Calculated properties

Co-Ni compound CoNi<sub>2</sub> (Immm, No. 71), (001) surface plane, 14.7 Å thick layer | HISS (remark: doubtful: the cells may be in different spin or electronic states, so their differences needn't come from the stated change) | average DOS within approximately ±0.2 eV of the Fermi level: 0.282 states/eV per atom | electron spin polarization in an energy window around E<sub>F</sub>: -18.41 % | maximum local spin moment: 2.225 μ_B
(0001)-oriented Mn surface (P6<sub>3</sub>/mmc, No. 194), 15.9 Å thick layer | LDA | average DOS within approximately ±0.2 eV of the Fermi level: 1.190 states/eV per atom
Mg4IrPtIn2 (P-6m2), (11-20) surface, 9.2 Å film | r2SCAN (remark: doubtful) | average DOS within approximately ±0.2 eV of the Fermi level: 0.472 states/eV per atom
Mg5ZnGa6 (Immm), (001) surface, 6.3 Å film | PBEsol | average DOS within approximately ±0.2 eV of the Fermi level: 0.504 states/eV per atom
(101)-oriented ordered Mg<sub>2.5</sub>Zn<sub>0.5</sub>Ag<sub>2</sub> surface (P4/mmm, No. 123), 9.8 Å thick layer | PBEsol | average DOS within approximately ±0.2 eV of the Fermi level: 0.410 states/eV per atom
Sc3Zn2Ga (P-3m1), (11-20) surface, 4.7 Å film | r2SCAN | average DOS within approximately ±0.2 eV of the Fermi level: 1.205 states/eV per atom
WTi<sub>2</sub>VC<sub>4</sub> (tungsten titanium vanadium carbide) (R3m, No. 160) | PBEsol | average DOS within approximately ±0.2 eV of the Fermi level: 0.416 states/eV per atom | arithmetic mean of the Voigt and Reuss shear moduli: 210.9 GPa | VRH Young's modulus: 515.8 GPa | c<sub>11</sub>: 588.0 GPa | c<sub>12</sub>: 152.5 GPa | c<sub>13</sub>: 191.7 GPa
Sc<sub>2</sub>CS (P6<sub>3</sub>/mmc, No. 194) | PBEsol | average DOS within approximately ±0.2 eV of the Fermi level: 0.078 states/eV per atom
Ti-Au compound Ti<sub>3</sub>Au<sub>5</sub> (P4/mmm, No. 123) | HISS | average DOS within approximately ±0.2 eV of the Fermi level: 0.264 states/eV per atom | electron spin polarization in an energy window around E<sub>F</sub>: -0.27 % | maximum local spin moment: 1.198 μ_B
RbMoTeO<sub>6</sub> (P312, No. 149) | PBEsol | average DOS within approximately ±0.2 eV of the Fermi level: 0.194 states/eV per atom
Fe-Rh-Co compound Fe<sub>3</sub>RhCo<sub>2</sub> (P4/mmm, No. 123), (110) surface plane, 4.0 Å thick layer | r2SCAN | average DOS within approximately ±0.2 eV of the Fermi level: 0.542 states/eV per atom | electron spin polarization in an energy window around E<sub>F</sub>: -62.49 % | maximum local spin moment: 3.185 μ_B
(11-20)-oriented Mn<sub>4</sub>GaC<sub>2</sub>As surface (P-6m2, No. 187), 7.3 Å thick layer | HSE06 | average DOS within approximately ±0.2 eV of the Fermi level: 0.319 states/eV per atom | electron spin polarization in an energy window around E<sub>F</sub>: 12.08 % | maximum local spin moment: 3.171 μ_B
MoVS<sub>4</sub> (molybdenum vanadium sulfide) (C2/m, No. 12), sheet, 2-layer-thick film | optB88-vdW | average DOS within approximately ±0.2 eV of the Fermi level: 0.516 states/eV per atom
(001)-oriented NiSbTe surface (P2<sub>1</sub>3, No. 198), 6.3 Å thick layer | HSE06 | average DOS within approximately ±0.2 eV of the Fermi level: 0.627 states/eV per atom
TaMoS<sub>4</sub> (tantalum molybdenum sulfide) (Pc, No. 7), sheet, 2-layer-thick film | r²SCAN+SOC | average DOS within approximately ±0.2 eV of the Fermi level: 0.452 states/eV per atom
La-Ru-Sn compound La<sub>5</sub>RuSn<sub>2</sub>, (010) film, approximately 12 Å thick, indexed in the ordered unit cell, with Lu on the outermost La sites | PBEsol | average DOS within approximately ±0.2 eV of the Fermi level: 0.988 states/eV per atom
Zr2AuAg (P4mm), (110) surface, 4.9 Å film | r2SCAN | average DOS within approximately ±0.2 eV of the Fermi level: 1.059 states/eV per atom
V-Mo compound VMo<sub>8</sub> (I4/mmm, No. 139) | HSE06 | average DOS within approximately ±0.2 eV of the Fermi level: 0.419 states/eV per atom
Ta-W compound Ta<sub>10</sub>W (C2/m, No. 12), (001) surface plane, 18.5 Å thick layer | PBEsol | average DOS within approximately ±0.2 eV of the Fermi level: 1.240 states/eV per atom
Y-Ru-Ga compound Y<sub>5</sub>Ru<sub>4</sub>Ga (P4/mmm, No. 123) | r2SCAN (remark: doubtful) | average DOS within approximately ±0.2 eV of the Fermi level: 0.623 states/eV per atom
Mo-Cr compound MoCr<sub>8</sub> (I4/mmm, No. 139), (101) surface plane, 8.1 Å thick layer | r2SCAN | average DOS within approximately ±0.2 eV of the Fermi level: 0.932 states/eV per atom
Y<sub>6</sub>In<sub>3</sub>O<sub>2</sub> (yttrium indium oxide) (I4/mmm, No. 139), (101) surface plane, 13.7 Å thick layer | r2SCAN | average DOS within approximately ±0.2 eV of the Fermi level: 0.578 states/eV per atom
rhombohedral Ni3Se2 (R32), (0001) surface, 14.2 Å film | r2SCAN | average DOS within approximately ±0.2 eV of the Fermi level: 0.678 states/eV per atom
TaVB<sub>4</sub> (tantalum vanadium boride) (P6/mmm, No. 191), (11-20) surface plane, 6.1 Å thick layer | HSE06 | average DOS within approximately ±0.2 eV of the Fermi level: 0.148 states/eV per atom